Calculations on a free-standing 3.07 nm thick (111) film of Al3Sc (Pm-3m) (13 atomic layers, with 3.5 F atoms/nm² adsorbed in an ordered layer on the top face, 300 K, current along [10-1]) with RPBE on rescaled r²SCAN geometries (remark: not checked against measurements) yield a ballistic conductance per width (Fermi level shifted by -0.2 eV) of 15.0 G₀/nm, a ballistic conductance per width (Fermi level shifted by -0.1 eV) of 14.1 G₀/nm, a ballistic conductance per width (Fermi level shifted by +0.1 eV) of 14.5 G₀/nm and a ballistic conductance per width (Fermi level shifted by +0.2 eV) of 14.1 G₀/nm.